First-principles data

compound & space group & method & magnetic moment per atom [μ_B/atom] \\
\hline
hexagonal RbPbYF$_{6}$ & #174 & r2SCAN & 0.00 \\